First-principles data

Compound; Space group; System; Theory; Remark; Result
HfTa4C5; R-3m; Nb substituting for Hf, 1 in 4; DFT-r2SCAN; -; electronic DOS in a window of about ±0.4 eV centered on the Fermi energy 0.282 states/eV per atom
SnSi3Ge4; P3m1; neutral Sn interstitial, 32-atom cell; DFT-PBE; -; electronic DOS in a window of about ±0.4 eV centered on the Fermi energy 0.143 states/eV per atom
orthorhombic TaNb2N3; Amm2; -; DFT-PBEsol; -; electronic DOS in a window of about ±0.4 eV centered on the Fermi energy 0.108 states/eV per atom
monoclinic Be4HfTi3Si4; P2/m; Nb_Ti center (site 3 of 3), 1 out of 6; DFT-PBE; -; electronic DOS in a window of about ±0.4 eV centered on the Fermi energy 0.268 states/eV per atom
monoclinic ZrTiSi2; P2_1/m; Ta_Zr center, x_Ta = 12.5%; DFT (LDA); -; electronic DOS in a window of about ±0.4 eV centered on the Fermi energy 0.366 states/eV per atom
TaWMoS6; Cm; neutral S vacancy (site 3 of 6), 27-atom cell; DFT-r2SCAN; doubtful; electronic DOS in a window of about ±0.4 eV centered on the Fermi energy 0.311 states/eV per atom
Ti2CN; R-3m; Mo substituting for Ti, 12.5% Mo; LAK; -; electronic DOS in a window of about ±0.4 eV centered on the Fermi energy 0.310 states/eV per atom
trigonal GaAlNAs; P3m1; Li_i (q = 0) center, calculated in a cell of 32 atoms; TPSS; -; electronic DOS in a window of about ±0.4 eV centered on the Fermi energy 0.109 states/eV per atom
hexagonal TiMoN2; P-6m2; -; DFT-PBE; -; electronic DOS in a window of about ±0.4 eV centered on the Fermi energy 0.334 states/eV per atom
hexagonal Y3Ag3Pb2Si; P-62m; -; LDA (VWN); doubtful: the average over energy may be far from the value at the Fermi level itself, and can even change the other way; electronic DOS in a window of about ±0.4 eV centered on the Fermi energy 0.262 states/eV per atom
orthorhombic Y2AlSi2; Immm; Ga_Si center, x_Ga = 6.25%; r2SCAN+rVV10; -; electronic DOS in a window of about ±0.4 eV centered on the Fermi energy 0.421 states/eV per atom
orthorhombic SrCu2Sb2; Cmme; Cd_Sb center (5-fold site), 1 out of 12; DFT-r2SCAN; doubtful; electronic DOS in a window of about ±0.4 eV centered on the Fermi energy 0.225 states/eV per atom
rhombohedral Sn2GeSi; R3m; V_Sn (q = 0) center (next to 1 Si and 3 Sn), calculated in a cell of 28 atoms; DFT-r2SCAN; -; electronic DOS in a window of about ±0.4 eV centered on the Fermi energy 0.236 states/eV per atom
hexagonal Pt6Ge2Si; P-6; -; DFT-PBEsol; -; electronic DOS in a window of about ±0.4 eV centered on the Fermi energy 0.211 states/eV per atom
CoNi; R-3m; neutral Co-on-Ni antisite, 32-atom cell; DFT-PBEsol; -; "electronic DOS in a window of about ±0.4 eV centered on the Fermi energy 1.141 states/eV per atom; near-E_F spin polarization -67.76 %; net spin magnetisation per cell 37.57 Bohr magnetons; largest local spin magnetic moment μ_spin 1.734 Bohr magnetons"
TaMo3S8; P-6m2; P substituting for S (site 3 of 4), 1 in 24; DFT (LDA); -; electronic DOS in a window of about ±0.4 eV centered on the Fermi energy 0.281 states/eV per atom